lanthanum rhodate (Pnma) by r2SCAN meta-GGA => Frohlich binding (hole) 61 meV, Frohlich binding (electron) 76 meV
germanium ditelluride (I-42d) by r2SCAN meta-GGA => Frohlich binding (hole) 6 meV, Frohlich binding (electron) 6 meV
barium tetratitanate (Pmmn) by r2SCAN meta-GGA => Frohlich binding (hole) 434 meV, Frohlich binding (electron) 308 meV
LaSnSbO6 (P312) by r2SCAN meta-GGA => Frohlich binding (hole) 391 meV, Frohlich binding (electron) 124 meV
stannite Cu2HgGeS4 by r2SCAN meta-GGA => Frohlich binding (hole) 13 meV, Frohlich binding (electron) 5 meV
α-SrSiO3 (C2/c) by r2SCAN meta-GGA => Frohlich binding (hole) 733 meV, Frohlich binding (electron) 148 meV
digallium pentatelluride (I4/m) by r2SCAN meta-GGA => Frohlich binding (hole) 12 meV, Frohlich binding (electron) 7 meV
Ba2InTaO6 (Fm-3m) by r2SCAN meta-GGA => Frohlich binding (hole) 261 meV, Frohlich binding (electron) 319 meV
rock-salt CaS (Fm-3m) by r2SCAN meta-GGA => Frohlich binding (hole) 83 meV, Frohlich binding (electron) 67 meV
YTaO4 (P21/c) by r2SCAN meta-GGA => Frohlich binding (hole) 342 meV, Frohlich binding (electron) 272 meV
BaCuSi2P3 (P2_1/m) by r2SCAN meta-GGA => Frohlich binding (hole) 19 meV, Frohlich binding (electron) 17 meV
half-Heusler YNiBi (F-43m) by r2SCAN meta-GGA => Frohlich binding (hole) 2 meV, Frohlich binding (electron) 4 meV
ZnMoTeO6 (P2_12_12) by r2SCAN meta-GGA => Frohlich binding (hole) 342 meV, Frohlich binding (electron) 200 meV
zirconium germanate (I4_1/a) by r2SCAN meta-GGA => Frohlich binding (hole) 318 meV, Frohlich binding (electron) 186 meV
BaSbF5 (Pbcm) by r2SCAN meta-GGA => Frohlich binding (hole) 347 meV, Frohlich binding (electron) 182 meV
In3GaP4 (P-43m) by r2SCAN meta-GGA => Frohlich binding (hole) 13 meV, Frohlich binding (electron) 5 meV
andalusite (Al2SiO5) by r2SCAN meta-GGA => Frohlich binding (hole) 531 meV, Frohlich binding (electron) 183 meV
tetragonal barium tungstate by r2SCAN meta-GGA => Frohlich binding (hole) 304 meV, Frohlich binding (electron) 215 meV
Zn3BeSe4 (P-43m) by r2SCAN meta-GGA => Frohlich binding (hole) 32 meV, Frohlich binding (electron) 15 meV
Cd4SeS3 (Pmn2_1) by r2SCAN meta-GGA => Frohlich binding (hole) 44 meV, Frohlich binding (electron) 17 meV
antiferrodistortive strontium titanate by r2SCAN meta-GGA => Frohlich binding (hole) 275 meV, Frohlich binding (electron) 180 meV
InGa3O6 (Cm) by r2SCAN meta-GGA => Frohlich binding (hole) 310 meV, Frohlich binding (electron) 83 meV
molybdenum trioxide (Pna2_1) by r2SCAN meta-GGA => Frohlich binding (hole) 360 meV, Frohlich binding (electron) 131 meV
LiBiF4 (I4_1/a) by r2SCAN meta-GGA => Frohlich binding (hole) 542 meV, Frohlich binding (electron) 334 meV